Computed values

HSE06 run on diamond cubic Si in Fd-3m, Sb on Si's site next to interstitial C, charge +2, spin 1/2, about Cs symmetry, nucleus: Si with 1 C at 1.85 Å and 3 Si at 2.34 to 2.43 Å, 1.85 Å from the atom with the most spin (remark: the isotropic part lacks core polarization) finished: ²⁹Si principal hyperfine coupling constant (smallest in magnitude) = 29.4 MHz, ²⁹Si A-tensor principal component of second-largest magnitude = 31.6 MHz, ²⁹Si principal hyperfine coupling constant of largest magnitude = 32.9 MHz